First-principles data

When a (001)-oriented rutile hafnium oxide surface (8.1 Å thick) is calculated with PBE, the VBM depth below vacuum is 5.22 eV.
When a freestanding sheet of InSbSeTe₂ (space group R3m, #160) (2-layer slab) is calculated with LDA (remark: doubtful), the VBM depth below vacuum is 4.67 eV.
When a (010)-oriented CSi₂N₄ surface (space group P2₁/m, #11) (4.1 Å thick) is calculated with PBE, the VBM depth below vacuum is 5.52 eV.
When a (11-20) film of GeTe (about 13 Å thick, with Pb for the outermost Ge) is calculated with PBE0@PBE, the VBM depth below vacuum is 4.75 eV.
We ran HSE06@PBE on a (110)-oriented tetragonal silver gallium sulfide surface (10.0 Å thick) and found that its VBM depth below vacuum is 6.77 eV.
When a (112̄0)-oriented GaInNAs surface (space group R3m, #160) (7.1 Å thick) is calculated with PBEsol, the VBM depth below vacuum is 4.46 eV.
When a freestanding sheet of 4H-tin disulfide (2-layer slab) is calculated with rSCAN, the VBM depth below vacuum is 7.12 eV. In experiments on SnS2 (P-3m1), the ionisation energy is 6.44 eV (single crystal, 300 K, slight surface contamination, possible band bending, XPS).
When the (010) face of calcium fluoride (CaF₂) (space group Pmc2₁, #26) (16.7 Å thick) is calculated with vdW-DF-cx, the VBM depth below vacuum is 7.94 eV. As measured, CaF2 (Fm-3m) has an ionisation energy of 11.96 eV (printed as work function, counted from valence band top).
We ran PBE+D4 on a freestanding sheet of beta-indium monoselenide (2-layer slab) and found that its VBM depth below vacuum is 5.77 eV.
When a (112̄0)-oriented CuPt-ordered Ga₂AsSb surface (8.3 Å thick) is calculated with PBEsol, the VBM depth below vacuum is 4.73 eV.
We ran LAK on a (110)-oriented Sn₂S₃Se surface (space group Imm2, #44) (15.7 Å thick) and found that its VBM depth below vacuum is 6.11 eV.
We ran PBE on the (112̄0) face of IGZO (InGaZnO₄) (space group R3m, #160) (8.4 Å thick) and found that its VBM depth below vacuum is 6.08 eV.
When a (101̄0)-oriented hexagonal zinc sulfide surface (6.6 Å thick) is calculated with r2SCAN, the VBM depth below vacuum is 6.21 eV. Measurements on ZnS (phase not stated) find an ionisation energy of 7.5 eV.
We ran HSEsol on a sheet of Sn2Pt2S4Te3Se (remark: doubtful: the step to a band edge, which was taken from another method's bands, may not hold here) and found that its VBM depth below vacuum is 4.99 eV.
When a sheet of ZrNCl (space group R-3m) (2 layers) is calculated with PBE+D2, the VBM depth below vacuum is 6.60 eV.
We ran r2SCAN on a (110)-oriented SnGeSe₂ surface (space group Cmc2₁, #36) (4.2 Å thick) and found that its VBM depth below vacuum is 5.58 eV.